Simulation summary

At the PBEsol on HSE06 geometries level, Hf on Al's site next to Si on Al's site in theta-Al2O3 (space group C2/m) (charge -1, spin 1/2, on the Al site with 4 O at a mean 1.77 Å and the Al site with 6 O at a mean 1.93 Å, about Cs symmetry, nucleus: Al with 6 O at 1.78 to 1.98 Å, 3.08 Å from the atom with the most spin, mean of 2 alike) (remark: the isotropic part lacks core polarization) shows an a_iso(²⁷Al) of 55.4 MHz and a ²⁷Al anisotropic hyperfine constant b (A∥ = a + 2b) of 1.62 MHz. At the DD-PBE0 on HSE06 geometries level, Ir_Al in wurtzite AlN (space group P6_3mc) (charge +1, spin 1/2, about C1 symmetry, nucleus: Al with 4 N at 1.88 to 1.89 Å, 3.23 Å from the atom with the most spin) (remark: the isotropic part lacks core polarization) shows an a_iso(²⁷Al) of 22.4 MHz and a ²⁷Al anisotropic hyperfine constant b (A∥ = a + 2b) of 2.10 MHz.